First-principles data

PbSi$_{5}$N$_{8}$ (Pm, monoclinic); HSE06@PBE; calculated smallest direct gap 2.922 eV